Computed values

Hg2ZnS2Se (space group Imm2) | Stillinger-Weber (force field) | bulk modulus B: 70 GPa
cubic SrSnO3 (space group Pm-3m), +1% uniaxial strain along [111] | DFT-PBEsol | strain energy: 0.874 meV per atom | uniaxial normal stress (compression negative): 2.081 GPa
Ge2SbGaTe5 (space group P3m1) | DFT-r2SCAN (remark: doubtful: the k-mesh, or the interpolation on it, may be too coarse) | density of electronic states g(E) within roughly 0.2 eV on either side of the Fermi level: 0.247 states/eV per atom
AgSe (space group F-43m) | PET-MAD-S 1.6 (machine-learned potential) | volume per atom: 25.7 Å³/atom